First-principles data

| Formula | Space group | Theory | Remark | Result | experimental value |
|---|---|---|---|---|---|
| GaSb(110) with a Ti<sub>3</sub>Al(10-10) overlayer | - | r2SCAN+rVV10 with HSE06 band edges | this method failed a lab check: a barrier's change between two metals on one substrate | electron Schottky barrier 0.459 eV; hole Schottky barrier 0.155 eV | - |
| Immm CsO(010) on I41/amd TbVO4(100) | - | r2SCAN+rVV10 with HSE06 band edges | 4f levels left out | valence band offset ΔE<sub>v</sub> (positive if lower in TbVO<sub>4</sub>) 3.29 eV; conduction band offset ΔE<sub>c</sub> (positive if lower in TbVO<sub>4</sub>) 2.06 eV | - |
| Nb(110)/Lu<sub>2</sub>O<sub>3</sub>(110) | - | r2SCAN+rVV10 | - | shortest film–substrate distance 2.05 Å; interface dipole (ID) 2.87 eV | - |
| SiS<sub>2</sub>(010) with a WSi<sub>2</sub>(110) overlayer | - | r2SCAN+rVV10 with HSE06 band edges | this method failed a lab check: a barrier's change between two metals on one substrate | electron Schottky barrier 1.38 eV; hole Schottky barrier 2.50 eV | - |
| Ge<sub>0.9375</sub>Sn<sub>0.0625</sub>–GaAs heterointerface, (110) orientation, at the in-plane lattice constant of Ge | - | HSE06+SOC | - | valence band offset ΔE<sub>v</sub> (positive if lower in GaAs) 0.728 eV; calculated band gap of Ge<sub>0.9375</sub>Sn<sub>0.0625</sub> 0.482 eV; calculated band gap of GaAs 1.31 eV | - |
| MgPSe<sub>3</sub>/ZnPS<sub>3</sub> bilayer | - | HSE06 with r2SCAN's spin-orbit shift | - | calculated band gap of ZnPS<sub>3</sub> 3.43 eV; calculated band gap of MgPSe<sub>3</sub> 3.04 eV | - |
| SnS/WTeSe bilayer | - | HSE06 with r2SCAN's spin-orbit shift | - | calculated band gap of WTeSe 1.49 eV; calculated band gap of SnS 2.13 eV | - |
| FeAl<sub>6</sub>(001)/InP(110) | - | r2SCAN+rVV10 | this method failed a lab check: work of separation | separation work 1.44 J/m^2 | - |
| Y<sub>2</sub>MoO<sub>6</sub>(100)/rhombohedral LaAlO<sub>3</sub>(01-12) | - | r2SCAN+rVV10 | - | shortest film–substrate distance 2.25 Å; interface dipole (ID) 1.66 eV | - |
| SiC<sub>2</sub>N<sub>4</sub>(100) with a TaAs<sub>2</sub>(20-1) overlayer | - | r2SCAN+rVV10 with HSE06 band edges | this method failed a lab check: a barrier's change between two metals on one substrate | electron Schottky barrier 3.55 eV; hole Schottky barrier 2.01 eV | - |
| Mo<sub>0.25</sub>W<sub>0.75</sub>Se<sub>2</sub>/HfSSe bilayer | - | r2SCAN+rVV10 with HSE06 band edges | - | conduction band offset ΔE<sub>c</sub> (positive if lower in HfSSe) 1.14 eV | - |
| TiN(100)/Ba<sub>3</sub>Nb<sub>2</sub>O<sub>8</sub>(0001) | - | r2SCAN+rVV10 | - | shortest film–substrate distance 2.20 Å | - |
| RbAlF<sub>4</sub>(100)/LuVO<sub>4</sub>(110) | - | r2SCAN+rVV10 | - | separation work 0.921 J/m^2; shortest film–substrate distance 1.89 Å; interface dipole (ID) -1.32 eV | - |
| Si<sub>0.34375</sub>Ge<sub>0.65625</sub>–Si<sub>0.875</sub>Ge<sub>0.125</sub> heterointerface, (110) orientation, at the in-plane lattice constant of Si<sub>0.75</sub>Ge<sub>0.25</sub> | - | HSE06+SOC | - | conduction band offset ΔE<sub>c</sub> (positive if lower in Si<sub>0.34375</sub>Ge<sub>0.65625</sub>) -0.197 eV; valence band offset ΔE<sub>v</sub> (positive if lower in Si<sub>0.875</sub>Ge<sub>0.125</sub>) 0.520 eV; calculated band gap of Si<sub>0.34375</sub>Ge<sub>0.65625</sub> 0.728 eV; calculated band gap of Si<sub>0.875</sub>Ge<sub>0.125</sub> 1.05 eV | - |
| F-43m HfPdSn(110) on I-42d CuInS2(110) | - | r2SCAN+rVV10 | - | separation work 1.80 J/m^2; shortest film–substrate distance 2.43 Å; interface dipole (ID) -0.465 eV | - |
| body-centered cubic W(100)/Gd<sub>2</sub>Ti<sub>2</sub>O<sub>7</sub>(100) | - | r2SCAN+rVV10 | this method failed a lab check: work of separation | separation work 2.04 J/m^2 | - |
| SnS(100)/HgCdTe<sub>2</sub>(100) [zincblende (110)] | - | r2SCAN+rVV10 with HSE06 band edges | - | valence band offset ΔE<sub>v</sub> (positive if lower in HgCdTe<sub>2</sub>) 0.184 eV; conduction band offset ΔE<sub>c</sub> (positive if lower in HgCdTe<sub>2</sub>) 0.980 eV | - |
| GeAsSe(001)/Tm<sub>2</sub>O<sub>3</sub>(110) | - | r2SCAN+rVV10 | - | separation work 0.433 J/m^2; shortest film–substrate distance 2.82 Å; interface dipole (ID) 0.345 eV | - |
| K<sub>2</sub>SiF<sub>6</sub>(111)/HfS<sub>2</sub>(0001) | - | r2SCAN+rVV10 | - | separation work 0.208 J/m^2; shortest film–substrate distance 3.15 Å; interface dipole (ID) -0.283 eV | - |
| Pmmm KAuO2(010) on Cmcm BaZnOS(010), fit 2 | - | r2SCAN+rVV10 | - | separation work 0.224 J/m^2; shortest film–substrate distance 3.07 Å; interface dipole (ID) -0.191 eV | - |
| CaF<sub>2</sub>(111)/BaCu<sub>4</sub>S<sub>3</sub>(010) | - | r2SCAN+rVV10 | - | separation work 0.352 J/m^2; shortest film–substrate distance 2.80 Å; interface dipole (ID) -0.123 eV | - |
| amorphous Al0.9Si0.1O1.55 on 4H-SiC | - | dielectric-dependent PBE0 | a learned potential made the glass | calculated band gap of the dielectric 7.50 eV | - |
| Sn/AlGaAs<sub>2</sub>(001) contact | - | r2SCAN | - | interfacial energy 0.451 J/m^2 | - |
| tetragonal Cu<sub>2</sub>GaAlSe<sub>4</sub> | No. 82 | r2SCAN | - | optical dielectric constant calculated with r2SCAN 8.09 | CuAl0.5Ga0.5Se2 (alloy, I-42d): electronic permittivity 6.48 (single crystal, in the basal plane, from reflectivity at 3000-4000 cm-1, infrared reflectivity) |
| Na(100)/Tb(10-10), lattice match 2 | - | r2SCAN+rVV10 | - | separation work 0.861 J/m^2; shortest film–substrate distance 3.37 Å; Φ(Na) − Φ(Tb) -0.718 eV | - |
| BaMoO<sub>3</sub>(100)/MgS(100) | - | r2SCAN+rVV10 | - | shortest film–substrate distance 2.27 Å; interface dipole (ID) -0.659 eV | - |
| FeAl<sub>6</sub>(100)/Cu(110) | - | r2SCAN+rVV10 | - | separation work 3.43 J/m^2; shortest film–substrate distance 2.36 Å; Φ(FeAl<sub>6</sub>) − Φ(Cu) -0.556 eV | - |
| La<sub>2</sub>SiO<sub>5</sub>(010) with a MgAu(100) overlayer | - | r2SCAN+rVV10 with HSE06 band edges | this method failed a lab check: a barrier's change between two metals on one substrate | electron Schottky barrier 1.37 eV; hole Schottky barrier 4.87 eV | - |
| ZnSe/Al0.25Ga0.75As on Ge(110) | - | HSE06+SOC | - | valence band offset ΔE<sub>v</sub> (positive if lower in Al<sub>0.25</sub>Ga<sub>0.75</sub>As) -0.821 eV; calculated band gap of ZnSe 2.32 eV; calculated band gap of Al<sub>0.25</sub>Ga<sub>0.75</sub>As 1.63 eV | - |
| V<sub>3</sub>Sn–a-ZrO<sub>2</sub> interface | - | r2SCAN | a learned potential made the glass; this method failed a lab check: effective work function on HfO₂ | effective work function (EWF) 4.11 eV | - |
| Te(10-10) with an Y<sub>2</sub>C(0001) overlayer | - | r2SCAN+rVV10 with HSE06 band edges | this method failed a lab check: a barrier's change between two metals on one substrate | electron Schottky barrier 0.481 eV; hole Schottky barrier -0.0696 eV | - |
| BaO(100)/NaMgAs(101), lattice match 2 | - | r2SCAN+rVV10 with HSE06 band edges | - | valence band offset ΔE<sub>v</sub> (positive if lower in NaMgAs) -1.78 eV; conduction band offset ΔE<sub>c</sub> (positive if lower in NaMgAs) -0.307 eV | - |